Simulation summary

crystal  system  functional  remark  result
reaction Al(Me-amd)(CH3)* → Al(CH3)* + Me-amd* on Al-terminated RuAl(100)  Me-amd: N,N'-dimethylacetamidinate  rev-vdW-DF2  this method puts whole depositions too far uphill  reaction energy with each species adsorbed separately 0.42 eV
hydrogenated amorphous silicon carbide (SiC:H) with 42% H (modelled as Si40C44H60)  reaction Si-H + H2O → Si-OH + H2 of one molecule with one Si-H bond, lowest found in a search over such bonds  r²SCAN on r²SCAN+rVV10 geometries  the same calculation in r2SCAN+rVV10 missed its lab check on reaction energies; the glass is a bond-switching model  reaction energy (relative to the gas-phase molecule and pristine glass, by-product in the gas phase, negative if exothermic) -0.97 eV
Al(CH3)3F* dissociation to Al(CH3)3* + F* at the (111) surface of molybdenum  -  r²SCAN+rVV10//rev-vdW-DF2  this method puts whole depositions too far uphill  reaction energy with each species adsorbed separately -1.25 eV
otherwise H-passivated Si(001)-2×1 surface  reaction AsH2* + H* → AsH* + H2(g) (elimination from an adsorbed fragment; the group's H leaves with the other site's H) at the two atoms of one dimer (Ge-AsH2 and Ge-H), 2.36 nm² supercell  r²SCAN+rVV10  not checked against measurements; its electronic state is in doubt; the path's product lies well above the lowest  E_rxn to fully separated products 1.77 eV; product desorption energy 0.02 eV
bare InN(0001)-2×2 surface with In adatoms  reaction H2(g) → H* + H* (dissociative adsorption; H goes to the In adatom and H to the In rest atom) at an adatom and the nearest rest atom (bare In and bare In), 1.30 nm² supercell  r²SCAN+rVV10  not checked against measurements; the path was followed in a higher electronic state  ΔE_rxn from the separated reactants to the product -0.71 eV
reaction SiI* → I* + Si* on Si-terminated C49-TiSi2(021) (axes a < c < b)  -  optB88-vdW//rev-vdW-DF2  not checked against measurements  reaction energy with each species adsorbed separately -0.33 eV
the reaction Mo((CH3)3CNH)(NH2)* → Mo((CH3)3CNH)(NH)* + H* on Mo/N-terminated β-Mo2N(001)  -  rev-vdW-DF2  this method puts whole depositions too far uphill; the program warned about an electronic state  reaction energy with each species adsorbed separately -0.09 eV
AlBrCl2(a) → AlBrCl(a) + Cl(a) on the Al-terminated (110) face of Al3Ta  -  rev-vdW-DF2  this method puts whole depositions too far uphill  reaction energy with each species adsorbed separately 0.45 eV
CHCHCHCHCHO* dissociation to CHCHCCHCHO* + H* at the (111) surface of copper  -  RPBE//rev-vdW-DF2  not checked against measurements  reaction energy with each species adsorbed separately 0.47 eV
SiBr3(a) → SiBr2(a) + Br(a) on the Si-terminated (10-12) face of TaSi2  -  rev-vdW-DF2  not checked against measurements  reaction energy with each species adsorbed separately -0.30 eV
HCHO* dissociation to HCO* + H* at the (111) surface of nickel  -  rev-vdW-DF2  not checked against measurements  reaction energy with each species adsorbed separately -0.39 eV
amorphous SiO2 surface bearing 4.1 OH groups per nm²  reaction [C6H4N3]* + MoO2Cl2 → Cl* + [C6H4N3]MoO2Cl at a full inhibitor layer of benzotriazole (bound by benzotriazole + OH* → C6H4N3* + H2O; 2.1 per nm²), less one molecule per cell,, surface cell area 1.45 nm²  r²SCAN+rVV10  not checked against measurements; one patch of a glass that a learned potential made; the reference layer relaxed to a lower form; the slab has a lower form  reaction energy before product desorption, relative to the separated reactants -0.24 eV
dissociation of adsorbed CH3C(CH2)CH3 into adsorbed CH3C(CH2)CH2 and adsorbed H on the Ru/Si-terminated (110) surface of CsCl-type RuSi  -  RPBE//rev-vdW-DF2  not checked against measurements  reaction energy with each species adsorbed separately 0.30 eV
hydroxylated rutile-SnO2(110) carrying 4.7 terminal OH nm⁻² and 4.7 bridging OH nm⁻²  reaction O-H* + (O)2Sn(NMe2)2* → (O)3Sn(NMe2)* + HNMe2 (later ligand exchange; following O-H* + Sn(NMe2)4 → O-Sn(NMe2)3* + HNMe2 and then O-H* + O-Sn(NMe2)3* → (O)2Sn(NMe2)2* + HNMe2; the grafted Sn is bonded to two O of the surface), 1.29 nm² supercell  rev-vdW-DF2//r²SCAN+rVV10  not checked against measurements; charge probably enters the slab's conduction band, so it's sensitive to the k-mesh and method; sensitive to the slab's thickness; the proton has already passed before the step; the starting fragment isn't quite the equation's  pre-desorption reaction energy (to adsorbed products) 1.33 eV; product desorption energy 0.53 eV
decomposition of adsorbed Al(N(CH3)2)Cl2 to adsorbed AlCl2 and N(CH3)2 on aluminum-terminated Al3Ti(110)  -  optB88-vdW//rev-vdW-DF2  this method puts whole depositions too far uphill  reaction energy with each species adsorbed separately 0.36 eV
cleavage of chlorine from surface-bound SiCl2I, with SiClI and Cl both staying adsorbed, on tetragonal WSi2(112) terminated by silicon  -  r²SCAN+rVV10//rev-vdW-DF2  not checked against measurements  reaction energy with each species adsorbed separately -0.53 eV